Calculations on an O atom (bonded to 1 In and 3 Zn; 3.33 Å from the defect) at an O vacancy (charge 0; the missing O was bonded to 4 Zn; nearest metals Zn at 1.4 Å, Zn at 1.6 Å, Zn at 1.7 Å, Zn at 2.3 Å and Zn at 3.1 Å) in amorphous In-Zn oxide (In:Zn = 1:2) with LAK on r2SCAN geometries (remark: such values missed their lab check; a learned potential made the glass) yield a ¹⁷O C_Q of -1.34 MHz.
Calculations on an O atom (of a hydroxyl; neighbours Ga at 1.88 Å (which has 3 O), Ga at 1.90 Å (4 O); H at 1.013 Å; 1.01 Å from the defect) at an O vacancy holding two H (charge +2; as one H on metal and a hydroxyl; the missing O was bonded to 1 In and 2 Ga; nearest metals Ga at 1.8 Å, Ga at 1.9 Å, In at 2.5 Å, Ga at 3.2 Å and Ga at 3.6 Å) in amorphous In-Ga oxide (In:Ga = 1:5) with HSE06 on r2SCAN geometries (remark: such values missed their lab check; a learned potential made the glass) yield a ¹⁷O C_Q of 6.55 MHz and a η (EFG) of 0.29.
Calculations on an O atom (bonded to 2 Ga and 2 Zn; 2.90 Å from the defect) at an O vacancy holding one H (charge -1; as H on metal; the missing O was bonded to 2 Ga and 1 Zn; nearest metals Ga at 1.4 Å, Zn at 1.8 Å, Ga at 2.2 Å, Ga at 3.1 Å and Ga at 3.2 Å) in a-GaZnO (Ga:Zn = 2:1) with HSE06 on r2SCAN geometries (remark: such values missed their lab check; a learned potential made the glass; metals trap two of the electrons) yield a ¹⁷O C_Q of -4.86 MHz.
Calculations on an O atom (bonded to 1 In and 2 Ga; 3.90 Å from the defect) at interstitial H (charge +1; as a hydroxyl; nearest metals Ga at 2.2 Å, Ga at 2.4 Å, Ga at 2.7 Å, Ga at 2.7 Å and Ga at 2.8 Å) in a-InGaO (In:Ga = 1:2) with LAK on r2SCAN geometries (remark: such values missed their lab check; a learned potential made the glass; includes a lasting rearrangement of the glass) yield a ¹⁷O C_Q of 5.23 MHz.
Calculations on an O atom (neighbours Ga at 1.87 Å (which has 4 O), Zn at 2.00 Å (4 O), Zn at 2.01 Å (4 O), In at 2.23 Å (3 O); 3.14 Å from the defect) at an O vacancy holding one H (charge -1; as H on metal; the missing O was bonded to 2 In and 2 Zn; nearest metals Zn at 1.8 Å, Zn at 1.9 Å, In at 2.4 Å, In at 3.1 Å and Zn at 3.5 Å) in a-In–Ga–Zn–O with cation ratio In:Ga:Zn = 2:1:3 with HSE06 on r2SCAN geometries (remark: such values missed their lab check; a learned potential made the glass; the structure isn't a minimum in HSE06; it may ionize in a larger cell; metals trap two of the electrons, and in HSE06 such forms are almost never as stable as charge +1) yield a ¹⁷O C_Q of -2.39 MHz and a η (EFG) of 0.59.
With LAK on r2SCAN geometries, we obtain for an O atom (bonded to 1 In, 1 Ga and 1 Zn at 1.84 to 2.07 Å) in amorphous In-Ga-Zn oxide (In:Ga:Zn = 2:3:1) (defect-free, quenched sample 7) (remark: such values missed their lab check; a learned potential made the glass) a ¹⁷O C_Q of 5.18 MHz.
With r²SCAN, we obtain for an O atom (bonded to 1 In, 1 Ga and 1 Zn; 3.89 Å from the defect) at interstitial H (charge -1; as a hydroxyl; nearest metals Ga at 2.4 Å, Ga at 2.5 Å, Ga at 2.6 Å, Ga at 3.0 Å and In at 3.1 Å) in a-In–Ga–Zn–O with cation ratio In:Ga:Zn = 1:4:1 (remark: such values missed their lab check; a learned potential made the glass; metals trap two of the electrons, and in HSE06 such forms are almost never as stable as charge +1) a ¹⁷O C_Q of 4.86 MHz and a η (EFG) of 0.35.
With r2SCAN with semicore states, we obtain for an O atom (bonded to 2 Ga and 1 Zn at 1.86 to 1.93 Å) in amorphous InGaZnO4 (cooled at 3 K/ps) (defect-free, quenched sample 6) (remark: such values missed their lab check; a learned potential made the glass) a ¹⁷O C_Q of 5.23 MHz.
With r²SCAN, we obtain for an O atom (bonded to 2 In and 1 Ga; 2.58 Å from the defect) at interstitial H (charge -1; as H on metal; nearest metals Ga at 1.7 Å, In at 2.3 Å, Ga at 2.9 Å, Ga at 3.2 Å and In at 3.3 Å) in a-InGaO (In:Ga = 3:1) (remark: such values missed their lab check; a learned potential made the glass; usually not the lowest form at this charge) a ¹⁷O C_Q of 6.03 MHz and a η (EFG) of 0.09.
With LAK on r2SCAN geometries, we obtain for an O atom (bonded to 1 In and 2 Ga; to 2 In and 2 Ga without the defect; 3.35 Å from the defect) at an O vacancy (charge +2; the missing O was bonded to 1 In and 2 Ga; nearest metals Ga at 2.1 Å, Ga at 2.3 Å, In at 3.2 Å, In at 3.4 Å and Ga at 3.5 Å) in a-In–Ga–Zn–O with cation ratio In:Ga:Zn = 1:2:1 (remark: such values missed their lab check; a learned potential made the glass; the structure isn't a minimum in HSE06; includes a lasting rearrangement of the glass) a ¹⁷O C_Q of 4.52 MHz.
With LAK on r2SCAN geometries, we obtain for an O atom (bonded to 4 In at 2.11 to 2.25 Å) in amorphous In-Zn oxide (In:Zn = 5:1) (defect-free, quenched sample 7) (remark: such values missed their lab check; a learned potential made the glass) a ¹⁷O C_Q of 2.00 MHz.
Calculations on an O atom (bonded to 4 Zn at 1.93 to 2.04 Å) in a-GaZnO (Ga:Zn = 1:2) (no defects, quench #5) with r2SCAN with semicore states (remark: such values missed their lab check; a learned potential made the glass) yield a ¹⁷O C_Q of 3.41 MHz.
Calculations on an O atom (bonded to 3 In; 3.96 Å from the defect) at interstitial H (charge -1; as H on metal; nearest metals In at 1.9 Å, In at 2.0 Å, Zn at 2.7 Å, Ga at 2.9 Å and In at 3.4 Å) in a-In–Ga–Zn–O with cation ratio In:Ga:Zn = 3:1:1 with LAK on r2SCAN geometries (remark: such values missed their lab check; a learned potential made the glass; usually not the lowest form at this charge) yield a ¹⁷O C_Q of 5.05 MHz.
Calculations on an O atom (bonded to 3 Ga; 3.46 Å from the defect) at an O vacancy holding one H (charge -1; as H on metal; the missing O was bonded to 1 In and 2 Ga; nearest metals Ga at 2.0 Å, Ga at 2.2 Å, In at 2.3 Å, In at 2.8 Å and In at 3.5 Å) in amorphous In-Ga oxide (In:Ga = 1:1) with HSE06 on r2SCAN geometries (remark: such values missed their lab check; a learned potential made the glass; metals trap two of the electrons, and in HSE06 such forms are almost never as stable as charge +1; includes a lasting rearrangement of the glass) yield a ¹⁷O C_Q of 4.33 MHz.
With r²SCAN, we obtain for an O atom (bonded to 3 Ga; 2.82 Å from the defect) at interstitial H (charge -1; as a hydroxyl; nearest metals Ga at 2.5 Å, Ga at 2.5 Å, Ga at 2.7 Å, Ga at 3.2 Å and Ga at 3.2 Å) in amorphous form of Ga2O3 (remark: such values missed their lab check; a learned potential made the glass; metals trap two of the electrons) a ¹⁷O C_Q of 5.62 MHz and a η (EFG) of 0.18.
With LAK on r2SCAN geometries, we obtain for an O atom (neighbours Zn at 1.96 Å (which has 4 O), In at 2.09 Å (4 O), In at 2.12 Å (4 O), Zn at 2.45 Å (4 O); 2.56 Å from the defect) at an O vacancy holding one H (charge +1; as H on metal; the missing O was bonded to 1 In, 1 Ga and 2 Zn; nearest metals Ga at 1.8 Å, Zn at 2.0 Å, In at 2.5 Å, Zn at 2.6 Å and Ga at 3.2 Å) in a-In–Ga–Zn–O with cation ratio In:Ga:Zn = 1:1:4 (remark: such values missed their lab check; a learned potential made the glass) a ¹⁷O C_Q of -3.22 MHz and a η (EFG) of 0.63.
With r²SCAN, we obtain for an O atom (bonded to 1 Ga and 3 Zn; 3.28 Å from the defect) at interstitial H (charge -1; as a hydroxyl; nearest metals Zn at 2.5 Å, Ga at 2.5 Å, Zn at 2.5 Å, Ga at 2.6 Å and Ga at 3.0 Å) in amorphous Ga-Zn oxide (Ga:Zn = 1:1) (remark: such values missed their lab check; a learned potential made the glass; metals trap two of the electrons; includes a lasting rearrangement of the glass) a ¹⁷O C_Q of -1.25 MHz and a η (EFG) of 0.38.
With r2SCAN with semicore states, we obtain for an O atom (bonded to 3 In and 1 Ga at 1.92 to 2.36 Å) in a-In–Ga–Zn–O with cation ratio In:Ga:Zn = 2:1:1 (no defects, quench #8) (remark: such values missed their lab check; a learned potential made the glass; the sign means little, as η is near 1) a ¹⁷O C_Q of 3.46 MHz.
With r²SCAN, we obtain for an O atom (bonded to 1 Ga and 3 Zn; 2.70 Å from the defect) at an O vacancy holding one H (charge +1; as H on metal; the missing O was bonded to 1 Ga and 2 Zn; nearest metals Ga at 1.7 Å, Zn at 1.9 Å, Zn at 2.1 Å, Ga at 3.2 Å and Zn at 3.2 Å) in amorphous Ga-Zn oxide (Ga:Zn = 1:5) (remark: such values missed their lab check; a learned potential made the glass) a ¹⁷O C_Q of 3.69 MHz and a η (EFG) of 0.27.
With LAK on r2SCAN geometries, we obtain for an O atom (bonded to 3 In; 2.49 Å from the defect) at an O vacancy (charge +2; the missing O was bonded to 4 In; nearest metals In at 2.3 Å, In at 2.5 Å, In at 2.7 Å, In at 2.8 Å and Zn at 3.1 Å) in a-InZnO (In:Zn = 1:1) (remark: such values missed their lab check; a learned potential made the glass; includes a lasting rearrangement of the glass) a ¹⁷O C_Q of 5.66 MHz.
Calculations on an O atom (bonded to 2 Ga and 1 Zn; 3.46 Å from the defect) at interstitial H (charge -1; as H on metal; nearest metals Ga at 1.6 Å, Ga at 1.7 Å, Ga at 2.8 Å, Ga at 3.0 Å and Ga at 3.1 Å) in a-GaZnO (Ga:Zn = 5:1) with LAK on r2SCAN geometries (remark: such values missed their lab check; a learned potential made the glass; usually not the lowest form at this charge) yield a ¹⁷O C_Q of 5.49 MHz.